First-principles data

| Compound | Symmetry | System | Theory | Remark | Result | measured |
|---|---|---|---|---|---|---|
| AuYOS | R3̄m | - | HSE06 hybrid DFT | doubtful | theoretical smallest direct gap 0.607 eV | - |
| Ir₂VMo | P4/mmm | - | DFT (PBEsol) | without LO-TO splitting | highest zone-center phonon frequency 290 cm⁻¹ | - |
| Ir2CuZn | P4mm | -1.5% uniaxial strain along [100] | r2SCAN meta-GGA | - | volume 13 Å³ per atom | - |
| AgYTe₂ | P2/m | - | MACE-MPA-0 (machine-learned potential) | - | formation energy -0.9 eV per atom | - |
| K₂PCl₅ | I4mm | - | mBEEF | - | volume 29 Å³ per atom | - |
| ZnRh₂Mo | P4/mmm | - | PET-OMat-S (machine-learned potential) | - | formation energy -0.3 eV per atom | - |
| AlGa₃BSb₅ | R3m | - | r2SCAN+SOC | - | density of states within about 0.2 eV of the Fermi level 0.020 states/eV per atom | - |
| tetragonal Zn₂BaAs₂ | - | - | optB86b-vdW | - | density of states within about 0.2 eV of the Fermi level 0.048 states/eV per atom | - |
| KNbTe2 | P-6m2 | - | DFT (PBEsol) | doubtful | hole mass (harmonic mean over directions) 0.796 m_e | - |
| CoCaOS | Cmc2₁ | +1.5% shear, axes [010] and [100] | r2SCAN+rVV10 | - | net magnetic moment 0.0 μB per atom | - |
| PbSnGe₃Si₃ | Pm | - | HISS | - | theoretical band gap 0.5 eV | - |
| Cu₃Pd | I4/mmm | - | N12 | without LO-TO splitting | highest zone-center phonon frequency 232 cm⁻¹ | - |
| SnZr2Se3S3 | P1 | - | TASK | - | theoretical band gap 0.8 eV | - |
| GaTa₂Si | R3m | - | HSE06 hybrid DFT | - | formation energy 0.0 eV per atom | - |
| HfCu4Al | F-43m | - | MACE-MPA-0 (machine-learned potential) | - | shear modulus (Hill average) 46.29 GPa; Young's modulus (Hill average) 125.0 GPa; elastic constant C11 178.8 GPa; elastic constant C12 119.4 GPa; elastic constant C44 62.29 GPa; Poisson's ratio (Hill average) 0.350 | - |
| CdSe | R3m | - | HSE06 hybrid DFT | - | theoretical smallest direct gap 1.527 eV | CdSe (hexagonal, P63mc): band gap = 1.7 eV |